DFT results

OFR2 predicts that Nb on the Ti site in TiMoMn4 (F-43m, #216) (site fraction 1/4) has a near-Fermi-level density of states (DOS, window half-width ≈ 0.4 eV) of 1.396 states/eV per atom.
GLLB-SC predicts that ordered SnTe0.625S0.375 (Cm, #8) (remark: doubtful) has an average electron effective mass of 0.24 m_0.
DFT-LDA predicts that SrY2F8 (C2, #5) (remark: doubtful) has a harmonic mean of the directional hole effective masses of 2.659 m_0.
HSE06 hybrid DFT predicts that the (110) surface plane of WCrB2 (I41md, #109) (d_slab = 5.3 Å) (remark: doubtful: it includes the strain energy of another functional's geometry) has a surface energy γ of 3.02 J/m².
r2SCAN meta-GGA gives the (001) surface plane of Mn4Al3 (I4/mmm, #139) (d_slab = 10.4 Å) a workfunction of 3.48 eV.
DFT (PBEsol) predicts that In substituting for Pb in PbHg3Te4 (P-43m) (1 in 4) (remark: doubtful) has a substitutional energy of -0.58 eV.
GAM predicts that ZrW2MoSe5S3 (Pm, #6) has a spectral reflectance at 589 nm of 37.34 %, a refractive index at 589 nm of 3.997, a refractive index at 193 nm of 1.781 and an imaginary refractive index (193 nm) of 2.073.
HSE06+D3 predicts that a sheet of ZrTeS4 (P2/m) (2 layers) has an IP of 6.27 eV.
DFT-LDA predicts that Al2Te5 (I4/m, #87) has a harmonic mean of the directional hole effective masses of 0.362 m_0.
HSE12s predicts that the (11-20) surface of MgYbGa4 (P-6m2) (8.7 Å film) (remark: doubtful: it includes the strain energy of another functional's geometry) has a surface energy γ of 0.94 J/m².
r²SCAN+D3(BJ)+SOC gives the (001) surface plane of VPd (P4/nmm, #129) (d_slab = 11.9 Å) a surface energy γ of 2.27 J/m².
HISS gives the (110) surface plane of La2H5 (I41/amd, #141) (d_slab = 3.9 Å) a near-Fermi-level density of states (DOS, window half-width ≈ 0.2 eV) of 0.141 states/eV per atom.
TASK predicts that Mn on the Zn site (4-fold site) in tetragonal zinc orthotitanate (site fraction 1/8) has a computed largest eigenvalue gap in the neighborhood of the Fermi level of 2.557 eV and a computed highest occupied to lowest unoccupied eigenvalue gap of 2.557 eV. In the lab, undoped Zn2TiO4 (cubic inverse spinel, Fd-3m) shows an optical gap of 3.56 eV (direct Tauc plot, phase assigned within multiphase powder, diffuse reflectance Tauc plot).
r²SCAN+rVV10 predicts that BiSbV2O8 (I-4) has an average electron effective mass of 1.01 m_0.
DFT (PBEsol) predicts that a neutral O interstitial in fluorite urania (24-atom supercell, O-rich conditions) has a formation energy of -2.03 eV.
HSE06 hybrid DFT gives the (001) surface plane of BaPt4B4 (I4/m, #87) (d_slab = 5.3 Å) a near-Fermi-level density of states (DOS, window half-width ≈ 0.2 eV) of 0.346 states/eV per atom.